Calculated properties

monoclinic zirconium(IV) oxide in P21/c, #14, Ge-F pair (Ge_Zr–F_O), net charge -1, at the O lattice position having 3 Zr atoms 2.05 to 2.16 Å away
functional: r²SCAN
remark: such values missed their lab check, which had only other elements
initial-state Zr 3d binding-energy shift from the perfect crystal (one atom 2.9 Å from the defect's centre): -0.08 eV
initial-state Zr 3d binding-energy shift from the perfect crystal (one atom 3.1 Å from the defect's centre): 0.00 eV
initial-state Zr 3d binding-energy shift from the perfect crystal (mean over 2 atoms 3.4 Å from the defect's centre): -0.27 eV

ordered Hf0.5Zr0.5O2 in Pc, #7, H-vacancy pair (H_i–V_O), polar orthorhombic, layer-by-layer Hf/Zr ordering on (001), defect charge -1, O site (nearest neighbors: 2 Hf at 2.13–2.25 Å, 2 Zr at 2.13–2.26 Å)
functional: r²SCAN
remark: such values missed their lab check, which had only other elements
initial-state Zr 3d binding-energy shift from the perfect crystal (one atom 2.0 Å from the defect's centre): -0.80 eV
initial-state Zr 3d binding-energy shift from the perfect crystal (one atom 2.1 Å from the defect's centre): -0.83 eV
initial-state Zr 3d binding-energy shift from the perfect crystal (one atom 3.7 Å from the defect's centre): -0.16 eV